SevenNet-0 (machine-learned potential) predicts that K3RbCdAs2 (#160) has an energy of formation of -0.4 eV/atom. BLYP gives La2ZnCd (#25) (remark: doubtful: it includes the strain energy of another functional's geometry) an energy of formation of -0.3 eV/atom. PBEsol gives NiCu3Ga2 (#164) a lowest optical phonon at the zone centre (negative if imaginary) of 57.25 cm⁻¹. LDA predicts that HfNbMo2C4 (#25) has a density of states within about 0.2 eV of the Fermi level of 0.451 states/eV per atom.